DFT results

Ta-doped MgZnO2 (Pmc2₁), 6.25% Ta_Zn, 1.3×10²¹ cm⁻³, chemically ordered alloy, supercell of neutral dopants, lattice constants from undoped r2SCAN, m dopant site, SOC not included by r2SCAN meta-GGA (remark: not checked against measurements; another form is close in energy, and other methods may prefer it; its carriers are neither clearly free nor bound) → Ē_d − EV of the lowest Ta d level in the CB 4.37 eV, lower edge of the lowest Ta d band in the conduction band relative to the VBM 4.20 eV, top of the lowest Ta d level in the conduction band above the valence band edge 4.62 eV, occupancy of the lowest Ta d level in the conduction band 0.0 %, share on Ta of the lowest Ta d level in the conduction band 66 %
InGaZnO4 (space group R3m) with 4% Ta substitution on the Ga sublattice (4.9×10²⁰ cm⁻³), crystal with separate Ga and Zn layers, neutral dopants in a periodic supercell, undoped r2SCAN lattice parameters, without SOC by r2SCAN meta-GGA (remark: not checked against measurements) → Ē_d − EV of the lowest Ta d level in the CB 3.74 eV, lower edge of the lowest Ta d band in the conduction band relative to the VBM 3.68 eV, top of the lowest Ta d level in the conduction band above the valence band edge 3.77 eV, occupancy of the lowest Ta d level in the conduction band 0.0 %, share on Ta of the lowest Ta d level in the conduction band 66 %